Computed values

crystal, space group, functional, remark, formation energy [eV/atom]
As1 Ti2, No. 139, GGA-PBEsol, -, -0.92
Ag1 Cl6 Rb1 Sn1, No. 149, HSE06 hybrid DFT, -, -1.21
Ag3 Cu2, No. 71, DFT-LDA, -, 0.11
ordered AgSbSe1.5S1.5, No. 8, mBEEF, -, 0.02
Ag1 S2 Y1, No. 5, r2SCAN meta-GGA, -, -1.57
Br1 Cs1 F6, No. 166, PET-MAD-S 1.6 (machine-learned potential), -, -1.64
PdNiCuIn, I-4m2, GGA-PBEsol, -, -0.23
La2CuAuZn4SnGe, Amm2, r2SCAN+D3(BJ), -, -0.55
ordered Zr2Sn0.5Ge0.5, No. 74, GAM, -, -0.43
Ga1 Ge2 Sn1 Sr2 Zn4, No. 38, PBEsol+D3(BJ), doubtful: it includes the strain energy of another functional's geometry, -0.41
C2 Ge3 Pb5, No. 8, GGA-PBEsol, -, 0.84
C3 In2 N6, No. 167, r2SCAN+SOC, -, -0.07
Ir3 Pt1 Sc4, No. 139, HSE06 hybrid DFT, doubtful: it includes the strain energy of another functional's geometry, -1.25
Nb6 Ta1 Zn1, No. 139, HSE06 hybrid DFT, -, 0.05
Mg3 O2 Se1, No. 71, GGA-PBEsol, -, -1.97
Au1 Nb2 Ta2, No. 12, HSE06 hybrid DFT, -, -0.05
B1 Ga1 In2 P4, No. 25, SCAN+rVV10, doubtful: it includes the strain energy of another functional's geometry, -0.17
Hf2 Se4 Te2 Ti1, No. 12, rVV10, -, -1.02
Be1 Se4 Zn3, No. 6, PET-OMat-S (machine-learned potential), -, -0.71
Al2 As2 Ga2 Ge1 Se1, No. 5, DFT-LDA, doubtful: it includes the strain energy of another functional's geometry, -0.34
Ba1 Ga1 Pd1 Si2, No. 107, r2SCAN meta-GGA, -, -0.52
CaLaAlGaSi2, C2/m, AM05, doubtful: it includes the strain energy of another functional's geometry, -0.54
Pt1 Rb2 Te2, No. 71, r2SCAN meta-GGA, -, -0.97
Bi1 Ga1 In1 P1, No. 156, rMS-RPBEl, -, -0.07
In1 Se2 Tl1, No. 160, LAK, -, -0.67
As3 Cd1 O6 Tl1, No. 146, GGA-PBEsol, -, -1.09
Ag2 N1 Sr4, No. 139, optB88-vdW, doubtful: it includes the strain energy of another functional's geometry, -0.48
In4 Sb3 Se1, No. 25, HSE06 hybrid DFT, -, -0.10
Al1 In1 Mg1 O4, No. 160, MACE-MPA-0 (machine-learned potential), -, -2.55
Al2 B1 Ga2 N5, No. 160, r2SCAN+rVV10, -, -1.00
C1 Lu4 S3, No. 139, optB86b-vdW, -, -1.73
W2Co, I4/mcm, r2SCAN meta-GGA, -, 0.10